r2SCAN predicts that tetragonal FeNi4PdSb in P4/mmm (using the FePt4PdSb cell parameters) (remark: doubtful) has a N(E) within ~0.4 eV of EF of 0.706 states/eV per atom and a maximum spin magnetic moment on a single atom of 3.435 μB.